Simulation summary

formula  case  functional  remark  result
the reaction NH3* → NH2* + H* on Mo(110) precovered with 7.1 NH per nm²  1.12 nm² cell  harmonic transition-state theory on RPBE//rev-vdW-DF2  the layer has a lower arrangement that the search missed; counts from the reactant's rearranged layer; the search may have missed a lower arrangement of the layer  log10 k_b (s⁻¹ per site, unit coverages) at 300 °C 1.1
the reaction SiBr3N(CH3)2* → N(CH3)2* + SiBr3* on Si-terminated C49-TiSi2(021) (axes a < c < b)  -  harmonic transition-state theory on RPBE//rev-vdW-DF2  only an estimate, as no saddle converged  log10 k_b (s⁻¹ per site, unit coverages) at 300 °C -4.1; log10 of the fraction of gas-phase collisions with the surface that lead to reaction at 300 °C -22.5
conversion of Al(iPr2AMD)Cl2* to AlCl2* and iPr2AMD* on CoAl(110) with both Al and Co in the terminating layer  iPr-amd: N,N'-diisopropylacetamidinate  harmonic transition-state theory on rev-vdW-DF2  this method missed its lab check on barriers  log10 k_b (s⁻¹ per site, unit coverages) at 300 °C 11.3; log10 of the fraction of gas-phase collisions with the surface that lead to reaction at 300 °C 0.0
SiBrCH3(a) → SiCH3(a) + Br(a) on the Si-terminated (112) face of the tetragonal polymorph of MoSi2  -  harmonic transition-state theory on optB88-vdW//rev-vdW-DF2  the same calculation in rev-vdW-DF2 missed its lab check on barriers; the surface itself rearranges  log10 k_b (s⁻¹ per site, unit coverages) at 300 °C 8.1
CCH2CH2CCCH2CHC* → CCH2CH2C* + CCH2CHC* on Ir(211) precovered with 3.7 O atoms/nm²  cell cross-section 1.09 nm^2  harmonic transition-state theory on optB88-vdW//rev-vdW-DF2  the same calculation in rev-vdW-DF2 missed its lab check on clean surfaces' barriers  log10 k_b (s⁻¹ per site, unit coverages) at 300 °C 1.3
reaction Ru(acac)3* + O* → Ru(acac)2* + CH3C(O)2CHC(CH3)O* on Ru(0001)  acac: acetylacetonate  harmonic transition-state theory on RPBE//rev-vdW-DF2  the saddle is only one stage's, and another may be higher; DFT didn't follow the whole path  log10 k_b (s⁻¹ per site, unit coverages) at 300 °C 4.4
conversion of adsorbed Ta(CH3)3Cl2 and adsorbed Al(CH3)3 into adsorbed Al(CH3)3Cl and adsorbed Ta(CH3)3Cl on Al-terminated Al3Ta(110)  -  harmonic transition-state theory on RPBE//rev-vdW-DF2  DFT didn't follow the whole path  log10 k_b (s⁻¹ per site, unit coverages) at 300 °C -2.3
SiH3SiHSiH3* fragmentation step giving SiH3SiH* + SiH3* on a CoSi2(110) slab with an Co/Si mixed termination  -  harmonic transition-state theory on optB88-vdW//rev-vdW-DF2  the same calculation in rev-vdW-DF2 missed its lab check on barriers; the barrier may be far too high, as the path may not begin at the reactant's lowest pose; no saddle, as the path falls straight to the products  log10 k_b (s⁻¹ per site, unit coverages) at 300 °C 4.3
SiF3* → SiF2* + F* on the Si-terminated TaSi2(10-12) surface  -  harmonic transition-state theory on rev-vdW-DF2  this method missed its lab check on barriers; a lower minimum than the products' lies just after the saddle  log10 k_b (s⁻¹ per site, unit coverages) at 300 °C 13.1
SiI2* → SiI* + I* on the Si-terminated NbSi2(10-12) surface  -  harmonic transition-state theory on RPBE//rev-vdW-DF2  a pose with a barely broken bond is lower  log10 k_b (s⁻¹ per site, unit coverages) at 300 °C 4.2
elementary step Al(C2H5)(CH3)* → Al(C2H5)* + CH3* on Al-terminated γ-phase TiAl(110)  -  harmonic transition-state theory on r²SCAN+rVV10//rev-vdW-DF2  the same calculation in rev-vdW-DF2 missed its lab check on barriers; no saddle, as the path falls straight to the products; the slab's lower magnetic state isn't used; a reactant or product has no intact minimum  log10 k_b (s⁻¹ per site, unit coverages) at 300 °C 11.3
the reaction SiH2F2* → SiHF2* + H* on Si-terminated PtSi(011) (axes b < a < c)  -  harmonic transition-state theory on RPBE//rev-vdW-DF2  -  log10 k_b (s⁻¹ per site, unit coverages) at 300 °C -0.3; log10 of the fraction of gas-phase collisions with the surface that lead to reaction at 300 °C -7.1
the reaction HI* → H* + I* on Al-terminated θ-CuAl2(001) precovered with 10.9 F per nm²  1.46 nm² cell  harmonic transition-state theory on RPBE//rev-vdW-DF2  the surface itself rearranges; the layer has a lower arrangement that the search missed; counts from the reactant's rearranged layer; the top may be too high, as its layer is in a higher form than the reactant's; the search may have missed a lower arrangement of the layer; may include a further rebuilding of the surface; only an estimate, as no saddle converged  log10 k_b (s⁻¹ per site, unit coverages) at 300 °C -5.0
SiH2SiH2 dissociation (SiH2SiH2* → 2 SiH2*) on the Si termination of IrSi(011) (b < a < c setting)  -  harmonic transition-state theory on r²SCAN+rVV10//rev-vdW-DF2  the same calculation in rev-vdW-DF2 missed its lab check on barriers  log10 k_b (s⁻¹ per site, unit coverages) at 300 °C -0.2
the reaction Si2H6* → SiH3SiH2* + H* on Rh(111) precovered with 6.0 Cl per nm²  1.01 nm² cell  harmonic transition-state theory on rev-vdW-DF2  this method missed its lab check on clean surfaces' barriers; a bond is so stretched that an adsorbate may be little more than its pieces; an adsorbed state may be short-lived; the saddle has no imaginary mode on a rigid slab; the saddle is mainly another motion than the bond's breaking  log10 k_b (s⁻¹ per site, unit coverages) at 300 °C -13.2